DFT results

According to r2SCAN, a (101) slab of RuZn3 in I4/mmm (top layer Zn, then Zn, Zn and Ru) has a workfunction of 3.99 eV. At the r2SCAN level, MgZnO2 in R-3m shows an E above hull of 50 meV/atom, an atomization energy per atom of 4.47 eV per atom and a density of 5.31 g cm⁻³. At the r2SCAN with HSE06 band edges level, Bi vacancy in kyawthuite (BiSbO4) in C2/c (remark: further charges may be stable) shows an E(3-/1-) - E_VBM of 1.66 eV and an E_CBM - E(3-/1-) of 2.63 eV. According to r2SCAN with HSE06 band edges, V_{Sb} in Sr2GaSbO6 in I4/m (defect formation energy minimized over growth conditions) has a defect formation energy at the valence band maximum (q = +3) of 2.35 eV, a defect formation energy at the valence band maximum (q = +2) of 3.67 eV, a defect formation energy at the valence band maximum (q = 0) of 6.77 eV, a defect formation energy at the valence band maximum (q = -1) of 8.56 eV, a defect formation energy at the valence band maximum (q = -4) of 14.93 eV and a defect formation energy at the valence band maximum (q = -5) of 17.28 eV. According to r2SCAN, the (10-10) surface of Pb5(PO4)3Cl in P63/m (ending in Pb over 2 O and, on the other side, ending in Pb over O) has an average surface energy of 0.45 J/m2 and an average tensile surface stress (τ11 + τ22)/2 of 0.2 N/m. According to r2SCAN+rVV10, diindium trisulfide in C2/m has a formation energy of -0.64 eV per atom. As measured, In2S3 (I41/amd) has a formation enthalpy of -355.8 kJ/mol (298 K). At the r2SCAN level, a (110) slab of CaCu3O4 in Pm-3n (top layer a half layer of CuO2, then Cu) shows a local moment on the copper atoms nearest the surface of 0.45 μB. According to r2SCAN+U, a (10-10) slab of BaZnMnF6 in P312 (top layer 2 F, then Zn, from the bulk band edges) has an ionization energy of 6.14 eV. According to r2SCAN+rVV10, a (0001) slab of Y3C2 in P-3m1 (top layer Y, then C) has a vertical relaxation of surface yttrium (negative towards the centre of the slab) of -0.05 angstrom. At the r2SCAN+rVV10 with HSE06 band edges level, V_{In} in epsilon-indium(II) selenide (2h (1/3, 2/3, z) site with z = 0.42, growth conditions minimizing the defect formation energy) (remark: further charges may be stable) shows a defect formation energy E^f for a mid-gap Fermi level of 1.72 eV. At the r2SCAN level, a (10-1) slab of Mg5CrS6 in C2/m (top layer S, then Mg5CrS4, from the bulk band edges) shows an electron affinity (EA) of 2.96 eV. At the r2SCAN+rVV10 level, Hg(PF6)Br in P1 shows a formation energy of -2.27 eV per atom. According to DD-RSH-CAM, Fe_{Mg} in MgTe2O5 in Pbcn has an E(0/1+) - E_VBM of 2.06 eV and an E_CBM - E(0/1+) of 2.19 eV. At the r2SCAN level, a substitutionally disordered alloy of Pd2Ge0.476As0.524 in P-62m shows a mean nearest-neighbour Pd–Ge distance of 2.61 angstrom and a mean nearest-neighbour Pd–As distance of 2.62 angstrom. According to r2SCAN with HSE06 band edges, interstitial H in RbBiCr4O14 in P21/c (in equilibrium with the phases into which the crystal would decompose) has a defect formation energy E^f for a mid-gap Fermi level of 0.43 eV. At the r2SCAN level, a (0001) slab of Ga2Al4O9 in P-3c1 (top layer Ga, then 3 O, from the bulk band edges) shows an electron affinity (EA) of 1.10 eV. According to r2SCAN with HSE06 band edges, O_{i} in strontium gallate in P21/c (remark: further charges may be stable) has a zero-phonon line energy E_ZPL for capture of a hole by the defect with charge -2 of 2.38 eV, a Franck–Condon shift for hole capture at charge -2 of 1.15 eV, an emission peak energy for radiative hole capture in charge state -2 of 1.24 eV and a luminescence band width at room temperature for capture of a hole by the defect with charge -2 of 0.60 eV. According to r2SCAN with HSE06 band edges, H_{i} in RbPt2S3 in R-3m has a zero-phonon line energy E_ZPL for capture of a hole by the defect with charge 0 of 1.13 eV, a Franck–Condon shift for hole capture at charge 0 of 0.55 eV, an emission peak energy for radiative hole capture in charge state 0 of 0.57 eV and a luminescence band width at room temperature for capture of a hole by the defect with charge 0 of 0.41 eV. At the r2SCAN with HSE06 band edges level, Er_{Y} in cubic yttrium sesquioxide (24d site (0.28, 0, 0.25), growth conditions most favorable to the defect) (remark: further charges may be stable) shows a defect formation energy E^f for a mid-gap Fermi level of 0.09 eV. At the HSE06 level, a (010) slab of CdZnS2 in Cm (top layer CdZnS2, then CdZnS2, from the bulk band edges) shows an electron affinity (EA) of 4.09 eV. At the HSE06 level, the (F_{i}–Mg_{Si}) defect complex in alpha-quartz silicon(IV) oxide in P3221 (remark: Mg_Si–F_i(+1) can rearrange into a lower defect; the host may rearrange around Mg_Si–F_i(+1); Mg_Si–F_i can rearrange into a lower defect; the host may rearrange around Mg_Si(+1); a lower state of Mg_Si(+1) may be missing; F_i can rearrange into a lower defect) shows an Eb (energy released on pairing) for Mg_{Si}^{1+} + F_{i}^{0} → (Mg_{Si}-F_{i})^{1+} of 1.62 eV. According to r2SCAN, a (100) slab of Sr3Zr2O7 in I4/mmm (top layer Sr3Zr2O7, then Sr3Zr2O7) has a vertical relaxation of surface zirconium (negative towards the centre of the slab) of -0.11 angstrom. At the r2SCAN level, a (100) slab of CaZn2In in Pmma (top layer Zn, then CaZnIn) shows a workfunction of 3.95 eV. At the r2SCAN level, a self-trapped hole polaron in BaLa2ZnS5 in I4/mcm shows an EST of 0.05 eV, a level energy relative to the VBM (E − E_VBM) of 0.48 eV, a structural distortion energy ΔE_dist of 0.43 eV and a hopping activation energy Ea of 0.05 eV.